Relaxed structures from a DFT study of Al on B's site in BN (P63/mmc)

They can include metastable forms and reference structures, such as a clean host or a free molecule. Learned potentials proposed many of the starting structures, and made any amorphous part.

A periodic cell (1 Al, 83 B and 84 N atoms, charge -2), relaxed in HSE06:
168
Lattice="-8.764 6.5056 -6.661 -8.764 6.5056 6.661 8.764 6.5056 -6.661" pbc="T T T"
N -1.43 13.792 -11.953
N -2.774 11.433 -11.173
B 3.773 9.408 -8.36
N -6.24 16.646 -8.373
B -6.236 9.418 -8.33
B -3.734 9.419 -8.275
B -1.235 9.418 -8.297
B 1.267 9.415 -8.336
N -4.986 10.142 -8.275
N -2.485 10.138 -8.265
N 0.016 10.14 -8.324
N 2.519 10.137 -8.348
B -4.988 11.588 -8.269
B -2.486 11.586 -8.315
B 0.015 11.586 -8.341
N -6.242 12.31 -8.277
N -3.74 12.311 -8.262
N -1.234 12.308 -8.316
B -1.233 13.75 -8.337
B -6.246 13.757 -8.296
B -3.739 13.753 -8.297
N -4.992 14.478 -8.297
N -2.486 14.476 -8.322
B -4.993 15.923 -8.331
N -8.818 17.918 -5.288
B -7.657 5.683 -5.16
N -7.67 7.156 -5.162
B -8.941 7.905 -5.161
B -6.429 7.873 -5.063
N -6.382 4.982 -5.015
N -3.897 4.986 -5
N -1.408 4.986 -5.014
N 1.079 4.984 -4.985
B -5.152 5.709 -5.009
B -2.655 5.712 -5.002
B -0.161 5.711 -5.001
N -5.16 7.157 -5.024
N -2.657 7.156 -4.995
N -0.157 7.156 -4.994
B -3.913 7.879 -4.996
B -1.407 7.88 -4.991
B 1.098 7.878 -4.984
B 6.109 7.916 -5.027
N -6.413 9.326 -5.013
N -3.907 9.323 -4.985
N -1.405 9.323 -4.995
N 1.096 9.322 -5.011
N 3.599 9.326 -4.983
N -8.91 9.358 -5.011
B -5.161 10.043 -4.983
B -2.657 10.047 -4.978
B -0.155 10.045 -5.012
B 2.35 10.043 -5.012
B -10.17 10.066 -4.98
B -7.662 10.061 -4.993
N -10.169 11.513 -4.967
N -7.658 11.507 -4.966
N -5.154 11.489 -4.967
N -2.654 11.489 -4.996
N -0.154 11.488 -5.038
B -8.914 12.23 -4.961
B -6.402 12.215 -4.957
B -3.902 12.21 -4.967
B -1.406 12.211 -5.004
N -3.901 13.656 -4.983
N -1.406 13.657 -5.035
B -5.149 14.38 -4.965
B -2.653 14.379 -5.008
N -5.144 15.824 -4.979
B -8.885 16.544 -5.016
B -6.399 16.549 -4.977
B 2.328 5.708 -4.922
N 2.343 7.156 -4.943
N 4.851 7.152 -4.883
B 3.61 7.871 -4.938
N -8.914 13.67 -4.944
N -6.397 13.655 -4.948
B -10.172 14.406 -4.917
B -7.65 14.377 -4.931
N -10.176 15.839 -4.871
N -7.635 15.804 -4.928
N 3.55 4.978 -4.815
B 4.819 5.681 -4.712
B 0.021 11.601 -1.854
N -1.196 12.326 -1.889
B -1.216 13.742 -1.857
B 0.025 2.909 -1.751
N 0.021 10.142 -1.751
B -15.001 11.588 -1.75
N -2.48 14.471 -1.759
B -2.483 2.893 -1.726
N -3.738 3.627 -1.698
N -1.231 3.629 -1.726
N 1.277 3.637 -1.685
B -6.243 5.077 -1.691
B -3.738 5.07 -1.686
B -1.234 5.071 -1.688
B 1.271 5.08 -1.652
N -7.495 5.801 -1.69
N -4.99 5.797 -1.684
N -2.486 5.793 -1.68
N 0.018 5.798 -1.669
B -7.49 7.248 -1.685
B -4.984 7.247 -1.675
B -2.486 7.244 -1.679
B 0.014 7.247 -1.676
N -8.745 7.969 -1.681
N -6.239 7.968 -1.665
N -3.735 7.963 -1.672
N -1.233 7.962 -1.698
N 1.268 7.971 -1.664
B -11.249 9.413 -1.668
B -8.74 9.415 -1.671
B -1.251 9.424 -1.685
B 1.259 9.424 -1.707
N -12.501 10.138 -1.666
N -9.997 10.137 -1.666
N -7.491 10.137 -1.653
B -12.499 11.584 -1.667
B -9.995 11.582 -1.654
B -7.486 11.585 -1.655
N -13.745 12.309 -1.695
N -6.244 12.308 -1.661
B -6.241 13.75 -1.673
B -3.737 13.73 -1.692
B -13.748 13.755 -1.678
N -14.994 14.481 -1.717
N -7.498 14.476 -1.659
N -4.995 14.477 -1.705
B -6.225 9.421 -1.636
B -3.709 9.428 -1.62
N -4.985 10.138 -1.591
N -2.477 10.126 -1.586
B -4.962 11.598 -1.618
N -11.247 12.306 -1.646
N -8.746 12.306 -1.65
N -3.743 12.317 -1.589
B -11.248 13.753 -1.633
B -8.746 13.752 -1.647
N -12.497 14.477 -1.627
N -9.998 14.475 -1.629
B -2.412 11.626 -1.191
Al -1.674 12.063 0.813
N -6.419 4.983 1.627
B -7.671 5.705 1.621
N -7.674 7.15 1.615
B -8.923 7.874 1.623
N -11.416 9.321 1.644
N -8.925 9.32 1.626
B -10.171 10.045 1.638
N -2.672 2.862 1.717
B -3.917 3.561 1.699
N -3.918 5.004 1.682
B -5.172 5.712 1.653
B -2.66 5.725 1.701
N -5.178 7.149 1.667
N -2.663 7.163 1.733
B -6.426 7.875 1.655
B -3.927 7.87 1.741
N -6.435 9.317 1.695
B -12.665 10.046 1.663
B -7.677 10.044 1.663
N -3.948 9.293 1.848
B -5.184 10.04 1.8
B -2.705 10.041 1.954
N -7.471 5.809 4.815
N -8.726 7.983 4.813
B -7.483 7.251 4.855

The perfect supercell (84 B and 84 N atoms), relaxed in HSE06:
168
Lattice="-8.764 6.5056 -6.661 -8.764 6.5056 6.661 8.764 6.5056 -6.661" pbc="T T T"
N 0 11.576 -11.657
B -1.252 12.299 -11.657
N -1.252 13.745 -11.657
B -6.26 9.386 -8.326
B -3.756 9.386 -8.326
B -1.252 9.386 -8.326
B 1.252 9.386 -8.326
B 3.756 9.386 -8.326
N -5.008 10.109 -8.326
N -2.504 10.109 -8.326
N 0 10.109 -8.326
N 2.504 10.109 -8.326
B -5.008 11.554 -8.326
B -2.504 11.554 -8.326
B 0 11.554 -8.326
N -6.26 12.277 -8.326
N -3.756 12.277 -8.326
N -1.252 12.277 -8.326
B -6.26 13.723 -8.326
B -3.756 13.723 -8.326
B -1.252 13.723 -8.326
N -5.008 14.446 -8.326
N -2.504 14.446 -8.326
B -5.008 15.891 -8.326
N -6.26 16.615 -8.326
N -6.26 5.071 -4.996
N -3.756 5.071 -4.996
N -1.252 5.071 -4.996
N 1.252 5.071 -4.996
N 3.756 5.071 -4.996
N 6.26 5.071 -4.996
B -7.512 5.794 -4.996
B -5.008 5.794 -4.996
B -2.504 5.794 -4.996
B 0 5.794 -4.996
B 2.504 5.794 -4.996
B 5.008 5.794 -4.996
N -7.512 7.239 -4.996
N -5.008 7.239 -4.996
N -2.504 7.239 -4.996
N 0 7.239 -4.996
N 2.504 7.239 -4.996
N 5.008 7.239 -4.996
B -8.764 7.962 -4.996
B -6.26 7.962 -4.996
B -3.756 7.962 -4.996
B -1.252 7.962 -4.996
B 1.252 7.962 -4.996
B 3.756 7.962 -4.996
B 6.26 7.962 -4.996
N -8.764 9.408 -4.996
N -6.26 9.408 -4.996
N -3.756 9.408 -4.996
N -1.252 9.408 -4.996
N 1.252 9.408 -4.996
N 3.756 9.408 -4.996
B -10.016 10.131 -4.996
B -7.512 10.131 -4.996
B -5.008 10.131 -4.996
B -2.504 10.131 -4.996
B 0 10.131 -4.996
B 2.504 10.131 -4.996
N -10.016 11.576 -4.996
N -7.512 11.576 -4.996
N -5.008 11.576 -4.996
N -2.504 11.576 -4.996
N 0 11.576 -4.996
B -8.764 12.299 -4.996
B -6.26 12.299 -4.996
B -3.756 12.299 -4.996
B -1.252 12.299 -4.996
N -8.764 13.745 -4.996
N -6.26 13.745 -4.996
N -3.756 13.745 -4.996
N -1.252 13.745 -4.996
B -10.016 14.468 -4.996
B -7.512 14.468 -4.996
B -5.008 14.468 -4.996
B -2.504 14.468 -4.996
N -10.016 15.913 -4.996
N -7.512 15.913 -4.996
N -5.008 15.913 -4.996
B -8.764 16.637 -4.996
B -6.26 16.637 -4.996
B -2.504 2.88 -1.665
B 0 2.88 -1.665
N -3.756 3.603 -1.665
N -1.252 3.603 -1.665
N 1.252 3.603 -1.665
B -6.26 5.049 -1.665
B -3.756 5.049 -1.665
B -1.252 5.049 -1.665
B 1.252 5.049 -1.665
N -7.512 5.772 -1.665
N -5.008 5.772 -1.665
N -2.504 5.772 -1.665
N 0 5.772 -1.665
B -7.512 7.217 -1.665
B -5.008 7.217 -1.665
B -2.504 7.217 -1.665
B 0 7.217 -1.665
N -8.764 7.94 -1.665
N -6.26 7.94 -1.665
N -3.756 7.94 -1.665
N -1.252 7.94 -1.665
N 1.252 7.94 -1.665
B -11.268 9.386 -1.665
B -8.764 9.386 -1.665
B -6.26 9.386 -1.665
B -3.756 9.386 -1.665
B -1.252 9.386 -1.665
B 1.252 9.386 -1.665
N -12.52 10.109 -1.665
N -10.016 10.109 -1.665
N -7.512 10.109 -1.665
N -5.008 10.109 -1.665
N -2.504 10.109 -1.665
N 0 10.109 -1.665
B -15.024 11.554 -1.665
B -12.52 11.554 -1.665
B -10.016 11.554 -1.665
B -7.512 11.554 -1.665
B -5.008 11.554 -1.665
B -2.504 11.554 -1.665
B 0 11.554 -1.665
N -13.772 12.277 -1.665
N -11.268 12.277 -1.665
N -8.764 12.277 -1.665
N -6.26 12.277 -1.665
N -3.756 12.277 -1.665
N -1.252 12.277 -1.665
B -13.772 13.723 -1.665
B -11.268 13.723 -1.665
B -8.764 13.723 -1.665
B -6.26 13.723 -1.665
B -3.756 13.723 -1.665
B -1.252 13.723 -1.665
N -15.024 14.446 -1.665
N -12.52 14.446 -1.665
N -10.016 14.446 -1.665
N -7.512 14.446 -1.665
N -5.008 14.446 -1.665
N -2.504 14.446 -1.665
N -2.504 2.902 1.665
B -3.756 3.625 1.665
N -6.26 5.071 1.665
N -3.756 5.071 1.665
B -7.512 5.794 1.665
B -5.008 5.794 1.665
B -2.504 5.794 1.665
N -7.512 7.239 1.665
N -5.008 7.239 1.665
N -2.504 7.239 1.665
B -8.764 7.962 1.665
B -6.26 7.962 1.665
B -3.756 7.962 1.665
N -11.268 9.408 1.665
N -8.764 9.408 1.665
N -6.26 9.408 1.665
N -3.756 9.408 1.665
B -12.52 10.131 1.665
B -10.016 10.131 1.665
B -7.512 10.131 1.665
B -5.008 10.131 1.665
B -2.504 10.131 1.665
N -7.512 5.772 4.996
B -7.512 7.217 4.996
N -8.764 7.94 4.996

A periodic cell (1 Al, 83 B and 84 N atoms, charge -1, net moment 1 μB), relaxed in HSE06:
168
Lattice="-8.764 6.5056 -6.661 -8.764 6.5056 6.661 8.764 6.5056 -6.661" pbc="T T T"
N -0.122 11.515 -11.625
B -1.379 12.237 -11.624
N -1.378 13.676 -11.617
N -6.245 12.296 -8.356
B -6.253 9.404 -8.34
B -3.748 9.401 -8.338
B -1.242 9.402 -8.336
B 1.266 9.406 -8.302
B 3.775 9.407 -8.277
N -4.999 10.126 -8.335
N -2.496 10.125 -8.332
N 0.009 10.126 -8.316
N 2.514 10.127 -8.264
B -4.997 11.571 -8.335
B -2.495 11.57 -8.321
B 0.01 11.572 -8.313
N -3.746 12.294 -8.318
N -1.245 12.294 -8.314
B -6.247 13.742 -8.345
B -3.747 13.74 -8.312
B -1.245 13.74 -8.316
N -4.997 14.464 -8.311
N -2.497 14.463 -8.311
B -4.998 15.911 -8.306
N -6.25 16.635 -8.303
N -10.019 11.406 -5.389
B -8.866 12.199 -5.208
N -8.898 13.67 -5.194
B -10.158 14.435 -5.208
B -10.106 10.033 -5.084
B -7.654 14.388 -5.074
N -6.383 4.991 -4.97
N -3.884 4.992 -4.992
N -1.386 4.993 -5.018
N 1.113 4.993 -5.016
N 3.616 5.014 -4.972
N 6.13 5.016 -4.968
B -7.631 5.718 -4.959
B -5.133 5.714 -4.975
B -2.636 5.715 -5.005
B -0.137 5.715 -5.021
B 2.361 5.72 -4.995
B 4.875 5.732 -4.961
N -5.13 7.159 -4.98
N -2.635 7.16 -5.015
N -0.14 7.159 -5.024
N 2.355 7.157 -4.983
B -6.378 7.883 -4.966
B -3.883 7.883 -5
B -1.388 7.884 -5.019
B 1.108 7.884 -4.992
N -8.862 9.304 -4.953
N -6.372 9.327 -4.977
N -3.882 9.329 -5.005
N -1.39 9.329 -5.016
N 1.099 9.326 -4.961
B -7.624 10.05 -4.989
B -5.129 10.054 -4.992
B -2.636 10.054 -5.01
B -0.144 10.054 -4.988
N -7.607 11.496 -5.028
N -5.126 11.5 -4.993
N -2.638 11.5 -5.005
N -0.153 11.499 -4.98
B -6.376 12.224 -5.01
B -3.884 12.226 -4.997
B -1.393 12.226 -4.995
N -6.389 13.671 -5.026
N -3.887 13.67 -4.994
N -1.388 13.671 -4.992
B -5.141 14.393 -5
B -2.637 14.394 -4.993
N -7.641 15.84 -5.017
N -5.136 15.837 -4.991
N -10.136 15.875 -5.024
B -8.888 16.577 -4.996
B -6.389 16.557 -4.989
N -7.625 7.157 -4.949
N 4.872 7.171 -4.942
B -8.878 7.875 -4.942
B 3.607 7.874 -4.93
B 6.129 7.902 -4.948
N 3.587 9.3 -4.852
B 2.349 10.048 -4.884
B -1.225 5.072 -1.762
N 0.026 5.795 -1.789
B -2.482 7.248 -1.764
B 0.018 7.241 -1.763
N -1.23 7.97 -1.789
B -2.502 2.9 -1.671
B 0.005 2.901 -1.704
N -1.242 3.623 -1.729
N 1.262 3.622 -1.707
B 1.268 5.068 -1.732
N -2.459 5.811 -1.711
B -7.505 7.235 -1.663
B -5.003 7.229 -1.676
N -8.759 7.958 -1.662
N -6.256 7.96 -1.687
N -3.746 7.959 -1.735
N 1.268 7.963 -1.711
B -11.261 9.405 -1.661
B -8.759 9.404 -1.679
B -6.255 9.402 -1.691
B -3.748 9.4 -1.714
B -1.239 9.41 -1.73
B 1.264 9.407 -1.678
N -10.01 10.127 -1.678
N -7.507 10.127 -1.687
N -5.002 10.125 -1.694
N -2.495 10.127 -1.712
N 0.012 10.131 -1.688
B -12.512 11.573 -1.674
B -10.011 11.573 -1.69
B -7.507 11.572 -1.69
B -5.002 11.57 -1.681
B -2.497 11.571 -1.682
B 0.009 11.575 -1.662
N -11.261 12.296 -1.677
N -8.758 12.295 -1.694
N -6.254 12.294 -1.68
N -3.749 12.292 -1.673
N -1.245 12.295 -1.67
B -13.764 13.74 -1.662
B -11.26 13.738 -1.688
B -8.756 13.741 -1.688
B -6.251 13.741 -1.668
B -3.749 13.74 -1.666
B -1.246 13.741 -1.674
N -15.017 14.464 -1.659
N -12.512 14.463 -1.677
N -10.008 14.463 -1.688
N -7.504 14.463 -1.666
N -5 14.461 -1.656
N -2.496 14.46 -1.681
N -3.743 3.611 -1.59
B -6.243 5.074 -1.614
N -7.506 5.791 -1.647
N -5.007 5.799 -1.592
N -12.512 10.127 -1.644
B -15.015 11.575 -1.64
N -13.765 12.297 -1.642
B -3.725 5.08 -1.377
Al -2.821 5.614 0.798
N -2.657 7.327 1.268
B -3.892 7.939 1.567
N -2.637 2.834 1.709
B -7.671 5.719 1.725
N -7.652 7.167 1.702
N -5.143 7.166 1.697
B -8.898 7.888 1.675
B -6.389 7.886 1.691
N -11.4 9.332 1.666
N -8.9 9.332 1.656
N -6.397 9.338 1.672
N -3.903 9.38 1.695
B -12.651 10.055 1.675
B -10.15 10.054 1.655
B -7.647 10.054 1.656
B -5.15 10.078 1.694
B -2.635 10.078 1.671
B -3.932 3.531 1.847
N -6.446 4.989 1.805
B -5.185 5.698 1.841
N -4.007 4.934 1.954
N -7.504 5.792 5.02
B -7.505 7.237 5.005
N -8.757 7.959 4.988

A periodic cell (1 Al, 83 B and 84 N atoms), relaxed in HSE06:
168
Lattice="-8.764 6.5056 -6.661 -8.764 6.5056 6.661 8.764 6.5056 -6.661" pbc="T T T"
N -0.05 11.562 -11.607
B -1.31 12.279 -11.609
N -1.309 13.718 -11.625
B -6.321 9.357 -8.334
B -3.82 9.357 -8.334
B -1.318 9.357 -8.334
B 1.183 9.357 -8.334
B 3.684 9.356 -8.345
N -5.072 10.081 -8.326
N -2.569 10.081 -8.324
N -0.066 10.081 -8.326
N 2.438 10.082 -8.339
B -5.07 11.526 -8.325
B -2.569 11.526 -8.318
B -0.067 11.526 -8.325
N -3.821 12.25 -8.317
N -1.317 12.25 -8.317
N -6.324 12.25 -8.334
B -6.322 13.696 -8.334
B -3.82 13.696 -8.325
B -1.318 13.696 -8.325
N -5.073 14.419 -8.329
N -2.569 14.419 -8.33
B -5.072 15.865 -8.34
N -6.325 16.588 -8.335
N -9.912 11.452 -5.331
B -10.027 10.063 -5.113
B -8.765 12.246 -5.118
N -8.819 13.717 -5.104
B -10.068 14.5 -5.118
N -6.312 5.034 -4.976
N -3.814 5.033 -4.989
N -1.318 5.033 -4.99
N 1.179 5.034 -4.976
B -7.559 5.761 -4.96
B -5.064 5.756 -4.985
B -2.566 5.756 -4.999
B -0.068 5.756 -4.985
B 2.427 5.761 -4.96
N -7.554 7.198 -4.953
N -5.06 7.199 -4.979
N -2.566 7.199 -4.987
N -0.072 7.199 -4.979
N 2.422 7.198 -4.953
N 4.941 7.212 -4.964
B -6.308 7.924 -4.963
B -3.814 7.925 -4.986
B -1.319 7.925 -4.986
B 1.176 7.924 -4.963
B 6.198 7.938 -4.999
N -8.789 9.341 -4.952
N 3.657 9.341 -4.952
N -6.3 9.366 -4.955
N -3.811 9.368 -4.98
N -1.321 9.368 -4.98
N 1.168 9.366 -4.955
B -7.549 10.088 -4.954
B -5.057 10.095 -4.967
B -2.566 10.094 -4.983
B -0.076 10.095 -4.967
B 2.416 10.088 -4.954
N -7.521 11.536 -4.957
N -5.049 11.54 -4.964
N -2.566 11.539 -4.983
N -0.084 11.54 -4.964
B -6.292 12.266 -4.962
B -3.809 12.266 -4.979
B -1.323 12.266 -4.979
N -6.312 13.714 -4.987
N -3.814 13.711 -4.985
N -1.318 13.711 -4.985
B -7.572 14.436 -5.016
B -5.066 14.434 -4.988
B -2.566 14.433 -4.991
N -10.06 15.931 -4.951
N -7.566 15.886 -4.982
N -5.064 15.879 -4.992
B -8.811 16.629 -4.951
B -6.315 16.601 -4.983
N 3.682 5.056 -4.946
N 6.198 5.06 -4.942
B 4.941 5.773 -4.948
B -8.807 7.913 -4.948
B 3.674 7.913 -4.948
B -2.569 2.85 -1.676
B -0.058 2.85 -1.684
N -3.822 3.578 -1.68
N -1.316 3.578 -1.68
N 1.188 3.577 -1.678
B -6.333 5.019 -1.682
B 1.195 5.019 -1.683
N -7.578 5.745 -1.673
N -5.074 5.746 -1.681
N -0.064 5.746 -1.682
B -7.579 7.191 -1.673
B -5.078 7.195 -1.677
B -0.059 7.195 -1.678
N -8.829 7.913 -1.668
N -6.325 7.914 -1.68
N -3.821 7.916 -1.682
N -1.317 7.916 -1.682
N 1.187 7.914 -1.681
B -11.333 9.359 -1.685
B -8.83 9.359 -1.679
B -6.327 9.362 -1.675
B -3.822 9.369 -1.681
B -1.316 9.369 -1.682
B 1.189 9.362 -1.676
N -12.585 10.082 -1.688
N -10.081 10.082 -1.688
N -7.577 10.082 -1.674
N -5.073 10.084 -1.675
N -2.569 10.085 -1.674
N -0.065 10.085 -1.675
B -15.087 11.528 -1.679
B -12.584 11.527 -1.698
B -10.082 11.527 -1.698
B -7.579 11.528 -1.679
B -5.074 11.531 -1.668
B -2.569 11.533 -1.665
B -0.063 11.531 -1.668
N -11.333 12.25 -1.699
N -13.836 12.25 -1.688
N -8.829 12.25 -1.689
N -6.325 12.252 -1.668
N -3.821 12.253 -1.664
N -1.317 12.253 -1.664
B -13.835 13.695 -1.686
B -11.333 13.694 -1.696
B -8.831 13.695 -1.686
B -6.328 13.696 -1.674
B -3.822 13.698 -1.672
B -1.315 13.698 -1.672
N -15.088 14.419 -1.675
N -12.584 14.418 -1.686
N -10.081 14.418 -1.686
N -7.578 14.419 -1.675
N -5.074 14.42 -1.678
N -2.569 14.422 -1.678
B -3.849 5.008 -1.608
B -1.289 5.008 -1.609
B -2.569 7.225 -1.61
N -2.569 5.747 -1.389
Al -2.567 5.762 0.718
N -3.985 4.947 1.332
N -2.566 7.4 1.325
B -3.869 3.558 1.548
B -5.131 5.741 1.543
B -3.828 7.994 1.543
N -2.566 2.87 1.565
N -5.077 7.212 1.558
B -6.325 7.93 1.645
N -6.376 5.031 1.704
B -7.604 5.761 1.7
N -7.584 7.208 1.675
B -8.831 7.929 1.673
N -11.33 9.372 1.666
N -8.832 9.373 1.669
N -6.33 9.38 1.68
N -3.837 9.425 1.71
B -12.58 10.094 1.666
B -10.081 10.094 1.666
B -7.581 10.095 1.678
B -5.086 10.123 1.71
B -2.566 10.125 1.714
N -7.576 5.746 4.993
B -7.574 7.19 4.987
N -8.828 7.915 4.983

The perfect supercell (84 B and 84 N atoms), relaxed in DD-r2SCAN:
168
Lattice="-8.764 6.5056 -6.661 -8.764 6.5056 6.661 8.764 6.5056 -6.661" pbc="T T T"
N 0.002 11.575 -11.657
B -1.25 12.298 -11.657
N -1.25 13.743 -11.657
B -6.262 9.388 -8.326
B -3.758 9.388 -8.326
B -1.254 9.388 -8.326
B 1.25 9.388 -8.326
B 3.754 9.388 -8.326
N -5.01 10.111 -8.326
N -2.506 10.111 -8.326
N -0.002 10.111 -8.326
N 2.502 10.111 -8.326
B -5.01 11.556 -8.326
B -2.506 11.556 -8.326
B -0.002 11.556 -8.326
N -6.262 12.279 -8.326
N -3.758 12.279 -8.326
N -1.254 12.279 -8.326
B -6.262 13.725 -8.326
B -3.758 13.725 -8.326
B -1.254 13.725 -8.326
N -5.01 14.448 -8.326
N -2.506 14.448 -8.326
B -5.01 15.893 -8.326
N -6.262 16.616 -8.326
N -6.258 5.069 -4.996
N -3.754 5.069 -4.996
N -1.25 5.069 -4.996
N 1.254 5.069 -4.996
N 3.758 5.069 -4.996
N 6.262 5.069 -4.996
B -7.51 5.792 -4.996
B -5.006 5.792 -4.996
B -2.502 5.792 -4.996
B 0.002 5.792 -4.996
B 2.506 5.792 -4.996
B 5.01 5.792 -4.996
N -7.51 7.238 -4.996
N -5.006 7.238 -4.996
N -2.502 7.238 -4.996
N 0.002 7.238 -4.996
N 2.506 7.238 -4.996
N 5.01 7.238 -4.996
B -8.762 7.961 -4.996
B -6.258 7.961 -4.996
B -3.754 7.961 -4.996
B -1.25 7.961 -4.996
B 1.254 7.961 -4.996
B 3.758 7.961 -4.996
B 6.262 7.961 -4.996
N -8.762 9.406 -4.996
N -6.258 9.406 -4.996
N -3.754 9.406 -4.996
N -1.25 9.406 -4.996
N 1.254 9.406 -4.996
N 3.758 9.406 -4.996
B -10.014 10.129 -4.996
B -7.51 10.129 -4.996
B -5.006 10.129 -4.996
B -2.502 10.129 -4.996
B 0.002 10.129 -4.996
B 2.506 10.129 -4.996
N -10.014 11.575 -4.996
N -7.51 11.575 -4.996
N -5.006 11.575 -4.996
N -2.502 11.575 -4.996
N 0.002 11.575 -4.996
B -8.762 12.298 -4.996
B -6.258 12.298 -4.996
B -3.754 12.298 -4.996
B -1.25 12.298 -4.996
N -8.762 13.743 -4.996
N -6.258 13.743 -4.996
N -3.754 13.743 -4.996
N -1.25 13.743 -4.996
B -10.014 14.466 -4.996
B -7.51 14.466 -4.996
B -5.006 14.466 -4.996
B -2.502 14.466 -4.996
N -10.014 15.912 -4.996
N -7.51 15.912 -4.996
N -5.006 15.912 -4.996
B -8.762 16.635 -4.996
B -6.258 16.635 -4.996
B -2.506 2.882 -1.665
B -0.002 2.882 -1.665
N -3.758 3.605 -1.665
N -1.254 3.605 -1.665
N 1.25 3.605 -1.665
B -6.262 5.05 -1.665
B -3.758 5.05 -1.665
B -1.254 5.05 -1.665
B 1.25 5.05 -1.665
N -7.514 5.774 -1.665
N -5.01 5.774 -1.665
N -2.506 5.774 -1.665
N -0.002 5.774 -1.665
B -7.514 7.219 -1.665
B -5.01 7.219 -1.665
B -2.506 7.219 -1.665
B -0.002 7.219 -1.665
N -8.766 7.942 -1.665
N -6.262 7.942 -1.665
N -3.758 7.942 -1.665
N -1.254 7.942 -1.665
N 1.25 7.942 -1.665
B -11.27 9.388 -1.665
B -8.766 9.388 -1.665
B -6.262 9.388 -1.665
B -3.758 9.388 -1.665
B -1.254 9.388 -1.665
B 1.25 9.388 -1.665
N -12.522 10.111 -1.665
N -10.018 10.111 -1.665
N -7.514 10.111 -1.665
N -5.01 10.111 -1.665
N -2.506 10.111 -1.665
N -0.002 10.111 -1.665
B -15.026 11.556 -1.665
B -12.522 11.556 -1.665
B -10.018 11.556 -1.665
B -7.514 11.556 -1.665
B -5.01 11.556 -1.665
B -2.506 11.556 -1.665
B -0.002 11.556 -1.665
N -13.774 12.279 -1.665
N -11.27 12.279 -1.665
N -8.766 12.279 -1.665
N -6.262 12.279 -1.665
N -3.758 12.279 -1.665
N -1.254 12.279 -1.665
B -13.774 13.725 -1.665
B -11.27 13.725 -1.665
B -8.766 13.725 -1.665
B -6.262 13.725 -1.665
B -3.758 13.725 -1.665
B -1.254 13.725 -1.665
N -15.026 14.448 -1.665
N -12.522 14.448 -1.665
N -10.018 14.448 -1.665
N -7.514 14.448 -1.665
N -5.01 14.448 -1.665
N -2.506 14.448 -1.665
N -2.502 2.901 1.665
B -3.754 3.624 1.665
N -6.258 5.069 1.665
N -3.754 5.069 1.665
B -7.51 5.792 1.665
B -5.006 5.792 1.665
B -2.502 5.792 1.665
N -7.51 7.238 1.665
N -5.006 7.238 1.665
N -2.502 7.238 1.665
B -8.762 7.961 1.665
B -6.258 7.961 1.665
B -3.754 7.961 1.665
N -11.266 9.406 1.665
N -8.762 9.406 1.665
N -6.258 9.406 1.665
N -3.754 9.406 1.665
B -12.518 10.129 1.665
B -10.014 10.129 1.665
B -7.51 10.129 1.665
B -5.006 10.129 1.665
B -2.502 10.129 1.665
N -7.514 5.774 4.996
B -7.514 7.219 4.996
N -8.766 7.942 4.996
